First-principles data

compound & case & functional & remark & minimum Al–Al bond length [Å] & longest Al-Al bond distance [Å] & bond length between surface Al and adsorbate Hf [Å] \\
\hline
clean Al(111) & surface Al atom (bonded to 9 Al, and to Hf of the adsorbate; level with the adsorbate-free surface's top heavy atom; one of 3 alike) beside the adsorbed product of the step HfCl4 → HfCl3* + Cl*, adsorbate coverage of 0.91 per nm² & r2SCAN+rVV10 & the product may have lower forms & 2.79 & 2.85 & 3.02 \\